Simulation summary

We ran transition-state theory on rev-vdW-DF2//r2SCAN+rVV10 on SiH2I2 adsorbed on amorphous SiO2 with 4.1×10¹⁴ OH/cm² (1.45 nm² cell, gas at 10 Pa) (remark: not checked against measurements; one patch of a glass that a learned potential made; the slab has a lower form) and found that its log10 of the equilibrium fractional coverage by the intact molecule, ignoring reactions (250 °C) is -7.1.

When bis(tert-butylimido)bis(dimethylamido)molybdenum adsorbed on a full inhibitor layer of trimethoxy(propyl)silane (bound by Si(nPr)(OMe)3 → SiC5H13O2* + CH3O*; 1.7 per nm²), less one molecule per cell, on clean TiN(100) (1.78 nm² cell, gas at 10 Pa) is calculated with transition-state theory on optB88-vdW//r2SCAN+rVV10 (remark: not checked against measurements; with estimated vibrations), the log10 of the equilibrium fractional coverage by the intact molecule, ignoring reactions (250 °C) is -11.3.

We ran transition-state theory on r2SCAN+rVV10 on bis(dimethylamino)dimethylsilane adsorbed on Mo(110) (clean surface) (1.12 nm² cell, gas at 10 Pa) (remark: crowded by its periodic images) and found that its log10 of the equilibrium fractional coverage by the intact molecule, ignoring reactions (250 °C) is -0.1.

We ran transition-state theory on r2SCAN+rVV10 on MoCl5 adsorbed on a full inhibitor layer of diethyl disulfide (bound by Et2S2 → 2 C2H5S*; 2.7 per nm²), less one molecule per cell, on W(110) (clean surface) (1.48 nm² cell, gas at 10 Pa) (remark: not checked against measurements; the inhibitors move aside, over an unknown barrier; with estimated vibrations) and found that its log10 of the equilibrium fractional coverage by the intact molecule, ignoring reactions (400 °C) is 0.0.

When HfCl4 adsorbed on amorphous TiO2 with 4.1×10¹⁴ OH/cm² (1.46 nm² cell, gas at 10 Pa) is calculated with transition-state theory on HSE06-D3(BJ)//r2SCAN+rVV10 (remark: not checked against measurements; one patch of a glass that a learned potential made), the log10 of the equilibrium fractional coverage by the intact molecule, ignoring reactions (250 °C) is 0.0.

We ran transition-state theory on r2SCAN+rVV10 on MoCl5 adsorbed on a full inhibitor layer of (dimethylamino)trimethylsilane (bound by SiMe3(NMe2) → SiC5H14N* + ½ H2; 1.9 per nm²) on Ru(0001) (clean surface) (1.57 nm² cell, gas at 10 Pa) (remark: not checked against measurements; the inhibitors move aside, over an unknown barrier; with estimated vibrations) and found that its log10 of the equilibrium fractional coverage by the intact molecule, ignoring reactions (400 °C) is 0.0.

We ran transition-state theory on rev-vdW-DF2//r2SCAN+rVV10 on pentakis(dimethylamido)tantalum adsorbed on a full inhibitor layer of acetylacetone (enol) (bound by Hacac → C5H7O2* + ½ H2; 2.7 per nm²), less one molecule per cell, on Cu(111) (clean surface) (1.48 nm² cell, gas at 10 Pa) (remark: not checked against measurements; with estimated vibrations) and found that its log10 of the equilibrium fractional coverage by the intact molecule, ignoring reactions (250 °C) is -8.9.

We ran transition-state theory on HSE06-D3(BJ)//r2SCAN+rVV10 on ethanol adsorbed on amorphous HfO2 with 6.7×10¹⁴ OH/cm² (1.19 nm² cell, gas at 10 Pa) (remark: not checked against measurements; one patch of a glass that a learned potential made) and found that its log10 of the equilibrium fractional coverage by the intact molecule, ignoring reactions (250 °C) is -2.8.

When H2 adsorbed on β-Si3N4(0001) with 6.0 OH and 6.0 NH per nm², carrying the product of O-H* + MoCl5 → O-MoCl4* + HCl (1.50 nm² cell, gas at 10 Pa) is calculated with transition-state theory on HSE06-D3(BJ)//r2SCAN+rVV10 (remark: not checked against measurements; the precursor's own reaction is doubtful; the slab has a lower form), the log10 of the equilibrium fractional coverage by the intact molecule, ignoring reactions (250 °C) is -6.8.

When Mo(CO)6 adsorbed on a full inhibitor layer of butylamine (bound by BuNH2 + OH* → C4H10N* + H2O; 3.6 per nm²) on amorphous Al2O3 with 7.2×10¹⁴ OH/cm² (1.11 nm² cell, gas at 10 Pa) is calculated with transition-state theory on HSE06-D3(BJ)//r2SCAN+rVV10 (remark: not checked against measurements; one patch of a glass that a learned potential made; the slab has a lower form; with estimated vibrations), the log10 of the equilibrium fractional coverage by the intact molecule, ignoring reactions (250 °C) is -8.6.

When HfCl4 adsorbed on m-ZrO2(-111) hydroxylated with 4.5 bridging OH nm⁻² (1.33 nm² cell, gas at 10 Pa) is calculated with transition-state theory on rev-vdW-DF2//r2SCAN+rVV10 (remark: not checked against measurements; includes a rearrangement of the surface), the log10 of the equilibrium fractional coverage by the intact molecule, ignoring reactions (250 °C) is 0.0.